Simulation summary

Formula & Space group & Functional & Volume [Å³ per atom] \\
\hline
KBa2CoO4 & I4/mmm & r2SCAN+U & 17.0 \\
KAg3Mg4F12 & Im-3 & r²SCAN & 12.1 \\
La3Ru3Ga & Cmcm & r²SCAN & 22.4 \\
PtSi2 & Pnnm & r²SCAN & 16.0 \\
DyNi2P2 & I4/mmm & r²SCAN & 13.8 \\
Mg4Zn3In & P4/mmm & r²SCAN & 18.8 \\
Tl4Cu3F10 & I4/mmm & r²SCAN & 15.1 \\
PdNpCl6 & C2/m & r2SCAN+rVV10 & 26.8 \\